Cs/1H-WSe2 free-standing monolayer with two adjacent top-face Se monovacancies (one Cs atom) / rev-vdW-DF2 on r2SCAN+rVV10 geometries (remark: not checked against measurements) / barrier to pass through the sheet from where it lands (from above) 9.75 eV / barrier to pass through the sheet from where it lands (from below) 9.28 eV
one F atom on free-standing graphene with a single C vacancy whose 3 rim atoms are replaced by N / r2SCAN+rVV10 (remark: r2SCAN+rVV10 missed the one such barrier measured; the atom probably desorbs more easily than it passes) / barrier to pass through the sheet from where it lands 3.93 eV / barrier to pass through the sheet from its deepest site 3.93 eV
one In atom on free-standing pristine monolayer 1H-WSe2, at 2% biaxial tension / HSE06+rVV10 on r2SCAN+rVV10 geometries (remark: not checked against measurements) / barrier to pass through the sheet from where it lands 4.26 eV
one H atom on free-standing graphene with a six-atom hole (one ring) whose 6 rim atoms each carry one H / r2SCAN+rVV10 (remark: r2SCAN+rVV10 missed the one such barrier measured; changing places with one of the sheet's atoms may be far easier; changing places with one of the sheet's atoms is probably far easier) / barrier to pass through the sheet from where it lands 2.10 eV / energy relative to the free atom (at the transition state for passing through) 0.06 eV / energy relative to ½ H2 (at the transition state for passing through) 2.39 eV / energy relative to an adatom on the pristine sheet (at the transition state for passing through) 0.91 eV